baddeleyite-type HfO2, complex formed by a copper interstitial and carbon incorporated on the oxygen sublattice, O site (4 × Hf, 2.14–2.25 Å), q = -1 by r2SCAN meta-GGA → Bader charge on a single O atom at 2.9 Å from the defect centre -1.31 e, Bader charge on a single Hf atom at 3.1 Å from the defect centre 2.53 e, Bader charge on a single Hf atom at 3.3 Å from the defect centre 2.63 e, partial charge q from Bader analysis of one O atom 3.4 Å away from the defect center, the lower in signed value of 2 types there -1.35 e, q_Bader(O) for one atom 3.4 Å from the defect center (higher of 2 distinct values at this distance) -1.29 e, Bader charge on a single Hf atom at 3.6 Å from the defect centre 2.61 e